Crystal	Symmetry	Case	Theory	Result
Ti4Co7Ge6	Im-3m	As substituting for Ge, 1 in 12	r2SCAN meta-GGA	density of states N(E) averaged over approximately E_F ± 0.4 eV 0.785 states/eV per atom
PuTe2	P4/nmm	(100) surface, 10.9 Å film	BEEF-vdW	vacuum work function 4.96 eV
InAu2SbBi2(11-20) slab	R3m, no. 160	4.7 Å thin film	BLYP	surface energy 0.17 J/m2
SrMgInAl2	Imm2, no. 44	neutral Mg_{Al} (8-fold site), 25-atom supercell	r2SCAN meta-GGA	average displacement of first-nearest-neighbor atoms away from the defect site 0.026 Å; displacement d_max of the most displaced host atom 0.078 Å